Simulation summary

When TaCuAl (space group Imma) is calculated with EAM (force field) (remark: doubtful: it relaxed to a cell whose proportions differ from the given one's by over 8%), the shear modulus (VRH average) is 38.32 GPa, the Young's modulus (Voigt–Reuss–Hill average) is 104.0 GPa, the Poisson's ratio νH in the Hill approximation is 0.358, the longitudinal wave velocity of the polycrystalline aggregate is 4.186 km/s, the speed of sound (shear waves, polycrystal) is 1.970 km/s and the θD from the mean sound velocity is 266.4 K.

When LaLuScAg3 (space group I4/mmm) is calculated with DFT-PBEsol (remark: without LO-TO splitting), the highest Γ-point phonon frequency is 184 cm⁻¹.

When Ti2CN (space group Pmmn) is calculated with DFT-HSE06 (remark: doubtful: it includes the strain energy of another functional's geometry), the ΔEf is -1.48 eV atom⁻¹.

We ran M06-SX on AlB3P4 (space group Cm) and found that its computed band gap Eg is 1.15 eV.

When silver indium ditelluride (space group P-4m2) is calculated with DFT-PBEsol, the ΔEf is -0.21 eV atom⁻¹. In the lab, AgInTe2 (I-42d) shows a formation enthalpy of -123 kJ/mol.

We ran DFT-PBEsol on Zr2MnFeRu4 (space group I4/mmm) and found that its speed of sound (shear waves, polycrystal) is 3.134 km/s and its θD from the mean sound velocity is 424.2 K.

When Li2BaCaSbAs (space group C2/m) is calculated with DFT-HSE06, the computed band gap Eg is 1.02 eV.

We ran DFT-r2SCAN on InGaAl4P2As4 (space group Cm) and found that its static dielectric constant is 11.0.

When LiK3S2 (space group P-4m2) is calculated with AM05, the cell volume per atom is 29.7 Å3/atom.

When MgNiO2 (space group I41/amd) (+1% biaxial strain in the (001) plane) is calculated with DFT-PBEsol (remark: not the ground state), the computed band gap Eg is 0.00 eV.

When Ta2MoC2Si (space group I4mm) is calculated with DFT-PBEsol, the ΔEf is -0.20 eV atom⁻¹.

When CdMg3O4 (space group R-3m) is calculated with DFT-HSE06, the me* is 0.39 m0.

When W4Nb3 (space group I4/mmm) is calculated with DFT-HSE06, the computed band gap Eg is 0.00 eV.

We ran DFT-PBEsol on NaTaN2 (space group I-42d) (remark: without LO-TO splitting) and found that its highest Γ-point phonon frequency is 973 cm⁻¹.

We ran SevenNet-l3i5 (machine-learned potential) on Sc2AsO2 (space group I4/mmm) and found that its ΔEf is -2.55 eV atom⁻¹.

We ran evGW0@PBEsol on dinitrogen oxide (space group Pnma) (at 4 GPa) and found that its computed minimum direct band gap is 10.45 eV.